We ran r2SCAN on BiNb6Sb (space group Pm-3) (strained +4.5% in shear between [001] and [110]) and found that its DOS within ~0.2 eV of EF is 0.426 states/eV per atom, its E(ε) − E(0) is 8.081 meV per atom and its shear stress is 3.005 GPa.

When Pb9Si (space group R3m) is calculated with PBE+D3(BJ) (remark: doubtful), the DOS within ~0.2 eV of EF is 0.271 states/eV per atom.

We ran LDA on NbZrSiGe (space group Pmm2) and found that its DOS within ~0.2 eV of EF is 0.480 states/eV per atom.

When OsCaO2Se (space group P4/mmm) is calculated with r2SCAN, the DOS within ~0.2 eV of EF is 0.427 states/eV per atom.

When cubic fluorite stannic oxide is calculated with vdW-DF-C09 (remark: doubtful), the DOS within ~0.2 eV of EF is 0.021 states/eV per atom.

We ran LDA on TaSiC2 (space group P3m1) (+4.5% biaxial strain parallel to (0001)) and found that its DOS within ~0.2 eV of EF is 0.503 states/eV per atom and its mean Fermi speed is 3.403 10⁵ m/s.

When Ga2In3Sb5 (space group R3m) (under biaxial strain of +1.5% in the (0001) plane, other dimensions fixed) is calculated with LDA (remark: doubtful), the DOS within ~0.2 eV of EF is 0.035 states/eV per atom.

We ran r2SCAN on simple cubic silicon and found that its DOS within ~0.2 eV of EF is 0.397 states/eV per atom.

We ran PBEsol on CrMoSi2 (space group P2_1) and found that its DOS within ~0.2 eV of EF is 0.889 states/eV per atom.

We ran PBE on Co6MoTi (space group P4/mmm) and found that its DOS within ~0.2 eV of EF is 0.977 states/eV per atom.

When BiTaP2Cl2 (space group P-6m2) is calculated with r2SCAN+D3(BJ), the DOS within ~0.2 eV of EF is 0.533 states/eV per atom.

When Hg2PBr (space group R3m) (under biaxial strain of +3% in the (0001) plane, other dimensions fixed) is calculated with PBE+D3(BJ), the DOS within ~0.2 eV of EF is 0.114 states/eV per atom, the E(ε) − E(0) is 14.86 meV per atom and the mean biaxial stress (tension positive) is 2.483 GPa.

We ran PW91 on Al2NP (space group P-3m1) and found that its DOS within ~0.2 eV of EF is 0.300 states/eV per atom and its mean Fermi speed is 9.710 10⁵ m/s.

When WTaS2Te2 (space group P-6m2) is calculated with revTPSS, the DOS within ~0.2 eV of EF is 0.604 states/eV per atom.

When MnFe3 (space group Pmm2) (+0.8% biaxial strain in the (010) plane) is calculated with PW91, the DOS within ~0.2 eV of EF is 1.117 states/eV per atom, the mean Fermi speed is 3.040 10⁵ m/s, the E(ε) − E(0) is 2.077 meV per atom and the mean biaxial stress (tension positive) is 4.171 GPa.

We ran LDA on iron (space group Im-3m) and found that its DOS within ~0.2 eV of EF is 1.051 states/eV per atom, its mean Fermi speed is 4.199 10⁵ m/s, its spin polarisation near the Fermi level is 29.51 % and its maximum local spin moment is 1.903 μ_B. In experiments on it, the ordered moment is 2.2 μB (bcc, for Fe, 0 K, neutron diffraction).